Calculated properties

* Si2MoWO10 in P-1: r²SCAN+D3(BJ) (remark: doubtful: the cell and its end members may not have kept one structure) energy relative to the composition-weighted average of SiWO5 and SiMoO5 in their C2/c forms 0.424 meV/atom